Computed values

Within r2SCAN, TiTaVIr intermetallic (space group F-43m) is found to have a 400–700 nm absorption cross section per volume of a sphere in water in the small-particle limit of 9.9 μm²/μm³ and a 700–1350 nm absorption cross section per volume of a sphere in water in the small-particle limit of 3.6 μm²/μm³.

MgZrIrPt intermetallic (space group I-4m2) was studied in r2SCAN, where its 400–700 nm absorption cross section per volume of a sphere in water in the small-particle limit equals 17 μm²/μm³ and its 700–1350 nm absorption cross section per volume of a sphere in water in the small-particle limit equals 3.5 μm²/μm³.

Within r2SCAN, Fe7Al2 (space group P-3m1) is found to have a 400–700 nm absorption cross section per volume of a sphere in water in the small-particle limit of 17 μm²/μm³ and a 700–1350 nm absorption cross section per volume of a sphere in water in the small-particle limit of 5.8 μm²/μm³.

Within r2SCAN, the hafnium ruthenium silicide HfRuSi2 (space group Immm) is found to have a 400–700 nm absorption cross section per volume of a sphere in water in the small-particle limit of 13 μm²/μm³ and a 700–1350 nm absorption cross section per volume of a sphere in water in the small-particle limit of 5.9 μm²/μm³.